otherwise H-covered Si(001)-2×1 with rebonded SB steps, reaction GeH4(g) → GeH3* + H* (dissociative adsorption) at two neighbouring rebonded atoms at a step's foot (bare Si and bare Si), 4.73 nm² cell by r²SCAN+rVV10 (remark: not checked against measurements) → adsorption energy before reaction (negative if bound) -0.15 eV, reaction energy (from the separated reactants to the product, at the best site found) -2.62 eV
(101)-oriented α-cristobalite SiO2 with 4.9 single surface silanol groups per square nanometer, etch step (*O)3Si(SH) + HF(g) → (*O)3SiF + H2S(g) (HF replacing SH), 1.63 nm² supercell by r²SCAN+rVV10 (remark: not checked against measurements) → adsorption energy before reaction (negative if bound) -0.55 eV, reaction energy (from the separated reactants to the separated products) -0.74 eV, reaction energy (from the separated reactants to the separated products, at the best site found) -0.84 eV, reaction energy (from the separated reactants to the adsorbed products, before desorption) -1.01 eV, desorption energy of the gaseous product 0.26 eV